Q: What does DFT-r2SCAN give for Ge on Si's site at the perfect 60° dislocation in Si [Fd-3m] (Burgers vector 1/2⟨110⟩, line along ⟨110⟩, glide plane (111), core structure: glide set, with a 5/7 ring and its core atoms paired along the line, one defect per 15.4 Å of line)?
A: The Ge nearest-neighbour distance at the dislocation core (q = 0) is 2.42 angstrom, the Löwdin atomic charge of Ge at the dislocation core (defect charge state 0) is -0.07 e, the separation between the most favourable binding site and the centre of the dislocation core in charge state 0 is 3.7 angstrom and the excess Voronoi volume of its most stable site in the clean dislocation core, for charge state 0 is 13.2 %.

Task: estimate the r2SCAN on HSE06 geometries result for a nitrogen atom occupying an oxygen lattice site adjacent to a nitrogen atom occupying an oxygen lattice site in Hf1 O4 Zr1 [Pc] (polar orthorhombic phase, Hf and Zr in alternate (001) planes, charge -1, spin 1/2, on the O site with 2 Hf and 1 Zr at a mean 2.11 Å and the O site with 2 Hf and 2 Zr at a mean 2.19 Å, about C1 symmetry, nucleus: O with 2 Zr at 2.02 to 2.22 Å and 1 Hf at 2.11 Å, 2.86 Å from the atom with the most spin) (remark: this charge is never the stable one).
Answer: site spin magnetisation (Voronoi-cell integration) 0.022 electrons

Q: What does DFT-r2SCAN give for diffusion of the pair of substitutional Ta and a vacancy on Al sites along the Σ5 (310)[001] symmetric tilt grain boundary in CsCl-type IrAl (remark: not checked against measurements)?
A: The diffusion barrier along [001] is 3.09 eV, the diffusion barrier along [1-30] is 5.44 eV, the migration barrier along the easiest direction, referenced to bulk is -1.29 eV and the migration barrier in the easiest direction minus the bulk's, plus the segregation energy is -2.49 eV.

Task: estimate the LAK ΔSCF on r2SCAN geometries result for the metal atom (of those within 4 Å) whose 1s level changes most at an O vacancy (charge +2) in amorphous phase of In-Ga-Zn-O with 2:1:1 cation stoichiometry (remark: not checked against measurements; a learned potential made the glass; without the cell's charged background, about 0.2 eV higher per unit of positive charge; most sites include a lasting rearrangement of the glass).
Answer: mean shift in Ga 2p core-electron binding energy (ΔCEBE) across 5 sites where the atom is gallium, measured from that element's average in the defect-free film 0.39 eV, minimum Ga 2p core-level shift (CLS) across 5 Ga sites, referenced to the mean Ga binding energy in the defect-free film -0.16 eV and Ga 2p chemical shift with respect to the average Ga 2p binding energy in the defect-free film, highest of 5 sites where that atom is gallium 0.96 eV

Q: What does r2SCAN ΔSCF on r2SCAN+rVV10 geometries give for a surface Hf atom (bonded to 5 F and O, and to Cl of the adsorbate; 1.7 Å below the adsorbate-free surface's top heavy atom) beside reacted SiCl4 (split into Cl3Si (on O) and Cl (on Hf)) on a-HfO2 (6.7 F/nm²) (coverage 0.84 per nm²) (remark: its lab check passed, but had no case like this; one small patch, and a learned potential made the glass; the surface is metastable, as it has a lower form; other products may be lower; less sure for a transition metal in a compound)?
A: The ΔE_B(Hf 4f7/2) relative to the substrate line is 1.16 eV, the initial-state component of the Hf 4f7/2 binding energy shift with respect to the substrate line is 0.63 eV and the final-state relaxation term in BE(Hf 4f7/2) − BE(substrate Hf 4f7/2) is 0.53 eV.

Q: What does HISS give for Si_db + H (site back-bonded to three Si) near the interface of a HfSiO4 film on a Si(001) substrate (0.7 Å into the Si from interface 1, the upper (001) face of Si against HfSiO4) (remark: one site in one model; a lower structure may be missing; the same calculation in HSE06 missed its lab check)?
A: The passivation reaction energy referenced to molecular H2 (E_F at Si mid-gap, negative = exothermic) is -1.22 eV.

Task: estimate the DFT-r2SCAN result for diffusion of the pair of substitutional Nb and a vacancy on Al sites along the Σ5 (210)[001] symmetric tilt grain boundary in L12 Al3Sc (remark: not checked against measurements).
Answer: diffusion barrier along [001] 1.05 eV, diffusion barrier along [1-20] 1.61 eV, migration barrier along the easiest direction, referenced to bulk -0.30 eV and migration barrier in the easiest direction minus the bulk's, plus the segregation energy -1.61 eV

Task: estimate the DD-PBE0 on HSE06 geometries result for Cd on Ga's site in beta-Ga2O3 [C2/m] (charge +1, spin 1, on the Ga site with 6 O at a mean 2.00 Å, about Cs symmetry, nucleus: O with 3 Ga at 1.88 to 2.04 Å and 1 Cd at 2.20 Å, 2.78 Å from the atom with the most spin, mean of 2 alike).
Answer: ¹⁷O isotropic hyperfine coupling constant -9.12 MHz, axial component of the ¹⁷O hyperfine tensor, (A∥ − A_iso)/2 -8.63 MHz, ¹⁷O quadrupole coupling constant -2.14 MHz and site spin magnetisation (Voronoi-cell integration) 0.098 electrons

Q: What does r2SCAN+rVV10//rev-vdW-DF2 give for CH3* on Al/Co-terminated CoAl(110) precovered with 7.7 Al(CH3)/nm² (0.91 nm² cell) (remark: the same calculation in rev-vdW-DF2 missed its lab check on clean surfaces; the slab's lower magnetic state isn't used)?
A: The chemisorption or physisorption energy (negative if bound) is -0.59 eV and the E_ads − E_ads(clean surface), positive if weaker is 1.73 eV.

Q: What does RPBE//r2SCAN+rVV10 give for the reaction Al(CH3)3(g) → Al(CH3)2* + CH3* (dissociative adsorption; Al(CH3)2 goes to the P atom and CH3 to the In atom) at two top atoms that face each other across a trough (bare In and bare P) on clean (110)-oriented InP surface (1.47 nm² cell) (remark: not checked against measurements)?
A: The initial-state adsorption energy ΔE_ads (negative if energetically favourable) is -0.22 eV.

Task: estimate the DFT-HSE06 result for a cadmium atom occupying a gallium lattice site adjacent to a zinc atom occupying a gallium lattice site in wurtzite GaN (charge 0, spin 1, about C1 symmetry, nucleus: Ga with 4 N at 1.93 to 1.95 Å, 4.8 Å from the atom with the most spin) (remark: the isotropic part lacks core polarization).
Answer: smallest-magnitude principal value of the ⁶⁹Ga hyperfine tensor -42.1 MHz, intermediate-magnitude principal value of the ⁶⁹Ga hyperfine tensor -44.6 MHz and gallium-69 hyperfine parameter along the principal axis of strongest coupling -44.9 MHz

Q: What does binary-encounter-Bethe (BEB) theory on G0W0 levels//ωB97X-D3(BJ) give for gaseous NbF5 (name: niobium pentafluoride) (remark: not checked against measurements)?
A: The total electron impact ionisation cross-section at 500 eV is 5.91 Å² and the total electron impact ionisation cross-section at 1000 eV is 3.78 Å².